Computed values

1. AgInSn (Amm2), (010) surface, 8.7 Å film: r²SCAN WF 4.20 eV
2. CdZnTe2 (P3m1, no. 156): PBE+D4 heat of formation -0.38 eV atom⁻¹
3. Tl3VSe4 (I-43m, no. 217), I replacing Se, substitution level 1/16: DFT-LDA (remark: doubtful: it includes the strain energy of another functional's geometry) substitution energy E_sub 0.16 eV
4. TaTiN2 (P-6, no. 174), Bi replacing Ta (3-fold site), 11.1% Bi substitution: GGA-PBEsol mean density of states in a window of roughly ±0.4 eV centred on EF 0.347 states/eV per atom